Calculated properties

According to DFT (r2SCAN), LaNiPdSi2 (space group #119) has a wavelength of the dip in reflectivity of 590 nm and a reflectance at the dip minimum of 38 %. At the r2SCAN+rVV10 level, SbAs2P (space group R3m) shows a number of electrons in occupied 4p states per As atom of 3.2, an arsenic 4p band centre (filled states only, Fermi level at zero) of -4.25 eV, a number of electrons in occupied 3p states per P atom of 3.5 and a phosphorus 3p band centre (filled states only, Fermi level at zero) of -4.21 eV. At the DFT (r2SCAN) level, rubidium auride (space group #221) shows a rigidity modulus of 9.2 GPa, an E of 23.1 GPa, a Poisson's coefficient ν of 0.26, a mass per unit volume of 6.81 g/cc, a bulk modulus of 16.0 GPa and an elastic anisotropy (universal index) of 0.17. Experimentally, RbAu (Pm-3m) has a density of 6.78 g/cm³ (CsCl type). According to DFT (r2SCAN), MnNiPtAl (space group I-4m2) has a Ni NQCC (absolute value) of 11.1 MHz, a highest pure quadrupole resonance frequency of nickel of 5.54 MHz, a principal component of the electric field gradient at the aluminum site of 0.07 ×10²¹ V/m², a ηQ(Al) of 0.00, an Al NQCC (absolute value) of 0.236 MHz and a highest pure quadrupole resonance frequency of aluminum of 0.071 MHz. According to DFT (r2SCAN), La2PdPt4Sn3 (space group #115) has an interband contribution to ε2 at 3 eV of 8.4 and an interband contribution to ε2 at 5 eV of 8.1. According to r2SCAN+U, NiCr2GeO6 (space group R3) has a m*_DOS (electrons) of 3.6 m_0, an effective density of states at the conduction band edge at 300 K of 1.7e+20 cm⁻³, a gap to the next-higher conduction band in the same spin channel of 0.33 eV, an energy separation to the opposite-spin conduction band minimum of 0.78 eV, a mh* of 5.6 m_0 and a hole DOS effective mass of 15 m_0. According to r2SCAN+rVV10, CsLiBa2I6 (space group #146) has a number of electrons in occupied 5p states per Cs atom of 6.0, a DOS-weighted average of E − E_VBM over occupied Cs 5p states of -7.01 eV, a number of electrons in occupied 5p states per Ba atom of 6.0, a DOS-weighted average of E − E_VBM over occupied Ba 5p states of -11.98 eV, a number of electrons in occupied 5p states per I atom of 5.7 and a DOS-weighted average of E − E_VBM over occupied I 5p states of -0.74 eV. At the DFT (r2SCAN) level, CaSbO2At (space group Cmcm) shows an average partial charge on calcium by Bader partitioning of 1.59 e, an average partial charge on antimony by Bader partitioning of 1.85 e, an average partial charge on oxygen by Bader partitioning of -1.37 e and an average partial charge on astatine by Bader partitioning of -0.71 e. According to r2SCAN+U, Li3Nb2VO6 (space group #12) has an average partial charge on lithium by Bader partitioning of 0.91 e, an average partial charge on niobium by Bader partitioning of 1.85 e, an average partial charge on vanadium by Bader partitioning of 1.87 e and an average partial charge on oxygen by Bader partitioning of -1.38 e. According to DFT (r2SCAN), ZnGa2 (space group #139) has an interband contribution to ε2 at 0.5 eV of 71, an interband contribution to ε2 at 0.75 eV of 48, an interband contribution to ε2 at 1 eV of 70, an interband contribution to ε2 at 1.25 eV of 66, an interband contribution to ε2 at 1.5 eV of 38 and an interband contribution to ε2 at 2 eV of 16. According to DFT (r2SCAN), ordered Ni3Sn0.25Ge0.75 (space group #123) has an average partial charge on nickel by Bader partitioning of -0.10 e, an average partial charge on tin by Bader partitioning of 0.60 e and an average partial charge on germanium by Bader partitioning of 0.22 e. At the DFT (r2SCAN) level, La4CuAu3 (space group #25) shows a ρλ along the worst axis of 22.2 ×10⁻¹⁶ Ω m². According to DFT (r2SCAN), CaLaCu2 (space group #194) has an average volume per atom of 23.5 Å^3/atom. At the DFT (r2SCAN) level, CaMgRuH6 (space group #216) shows a computed band gap of 3.10 eV. At the DFT (r2SCAN) level, YCuAg (space group #14) shows an E_f of -0.26 eV atom⁻¹. At the DFT (r2SCAN) level, Hf2Ta5Co6 (space group #166) shows a principal component of the electric field gradient at the hafnium site of -23.7 ×10²¹ V/m², a ηQ(Hf) of 0.04, a Hf NQCC (absolute value) of 1931 MHz, a highest pure quadrupole resonance frequency of hafnium of 414 MHz, a principal component of the electric field gradient at the cobalt site of 3.17 ×10²¹ V/m² and a ηQ(Co) of 0.57. According to DFT (r2SCAN), Ni3ZnGa3 (space group #230) has a minimum nickel–gallium bond distance d_min of 2.42 Å and a minimum nickel–zinc bond distance d_min of 2.45 Å. At the DFT (r2SCAN) level, NaCePd2In4 (space group #38) shows an average partial charge on sodium by Bader partitioning of 0.80 e, an average partial charge on cerium by Bader partitioning of 1.41 e, an average partial charge on palladium by Bader partitioning of -1.04 e and an average partial charge on indium by Bader partitioning of -0.03 e. At the r2SCAN+rVV10 level, LiTlSbBr6 (space group #149) shows a DOS at EF with SOC of 0.60 per eV per atom. At the DFT (r2SCAN) level, SrRhZnSi2 (space group #119) shows a bulk modulus B0 of 97 GPa. At the DFT (r2SCAN) level, HfRu2Al10 (space group #63) shows a ratio of absorption cross-section to particle volume for a small sphere suspended in water at wavelengths of 400 to 700 nm of 10 μm²/μm³ and a ratio of absorption cross-section to particle volume for a small sphere suspended in water at wavelengths of 700 to 1350 nm of 4.0 μm²/μm³. According to DFT (r2SCAN), Ba2Zr2O5 (space group #74) has a stiffness matrix element C11 of 201 GPa, a stiffness matrix element C12 of 68.3 GPa, a stiffness matrix element C13 of 62.8 GPa, a stiffness matrix element C22 of 301 GPa, a stiffness matrix element C23 of 69.2 GPa and a stiffness matrix element C33 of 208 GPa. According to r2SCAN with spin–orbit coupling, arsenous iodide (space group #148) has a valence-band spin splitting of 0.00 meV, a valence-band spin-splitting coefficient α of 0.00 eV Å, a spin splitting ΔCB of 0.00 meV and a conduction-band spin-splitting constant α of 0.00 eV Å. According to DFT (r2SCAN), Y3Mg3PtSi2 (space group #189) has an unscreened plasma frequency of 2.41 eV, a root-mean-square Fermi velocity of 3.80 ×10⁵ m/s, a ρ0 × λ of 36.8 ×10⁻¹⁶ Ω m², a smallest principal plasma frequency of 1.81 eV, a largest principal value of ωp of 3.30 eV and a resistivity × MFP along the best axis of 23.2 ×10⁻¹⁶ Ω m².